Simulation summary

Compound & Symmetry & Case & experiment & Method & Result \\
\hline
In$_{3}$P$_{2}$As & Cc, No. 9 & (0 1 0) facet, slab thickness = 18.9 Å & - & LAK & calculated energy band gap 1.45 eV \\
rock-salt ZnO & - & selenium-for-oxygen substitution, sublattice concentration 1/27 & undoped ZnO (hexagonal, P63mc): band gap = 3.3 eV & HSE12 & calculated largest E$_{g}$ near the Fermi energy 2.588 eV; calculated HOMO-LUMO energy gap ΔE$_{HL}$ 2.588 eV \\